{"formula": "magnesium titanium nitride MgTi6N8", "sg": "Fm-3m", "xc": "DFT-r2SCAN", "magnetic moment per atom [μ_B/atom]": 0.00}
{"formula": "calcium bismuth scandium selenide Ca3Bi2Sc3Se4", "sg": "P-3m1", "xc": "r²SCAN+rVV10", "cell volume per atom [Å³/atom]": 25.1}